Relaxed structures from a DFT study of the gas-phase protolysis Ti(CH3O)Br3 + CH3OH → Ti(CH3O)2Br2 + HBr

They can include metastable forms and fragments. Learned potentials proposed many of the starting structures.

The reactants' complex (3 Br, 2 C, 7 H, 2 O and 1 Ti atoms, singlet), relaxed in ωB97X-D3(BJ):
15
pbc="F F F"
Ti 0.198 -0.245 0.063
Br 0.002 1.295 1.852
Br 2.154 0.047 -1.245
Br -1.838 -1.316 -0.682
C 0.498 -2.883 1.585
H -0.432 -3.351 1.222
H 0.441 -2.734 2.675
H 1.36 -3.522 1.341
O 0.654 -1.637 0.958
C -0.277 2.704 -1.288
H -0.678 3.254 -0.424
H -0.634 3.141 -2.232
H 0.819 2.727 -1.263
O -0.658 1.321 -1.224
H -1.61 1.2 -1.338
